Computed values

compound  system  method  remark  Ti 2p3/2 core-level shift with respect to the substrate line [eV]
bare TiSi$_2$ (001) substrate (C54 phase)  surface Ti atom (bonded to 8 Si, and to I of the adsorbate; 0.1 Å above the adsorbate-free surface's top heavy atom; one of 2 alike) beside intact adsorbed HfI4, areal coverage of 0.64 per square nanometer  PBEsol ΔSCF on r2SCAN+rVV10 geometries  its lab check passed, but had no case like this; the thin slab distorts; the surface is metastable, as it has a lower form  0.56
clean TiN(100) surface  surface Ti atom (bonded to 5 N, and to Cl of the adsorbate; level with the adsorbate-free surface's top heavy atom; one of 5 alike) beside the adsorbed product of the step MoCl5 → MoCl4* + Cl*, areal coverage of 0.86 per square nanometer  PBEsol ΔSCF on r2SCAN+rVV10 geometries  its lab check passed, but had no case like this; the product may have lower forms  0.13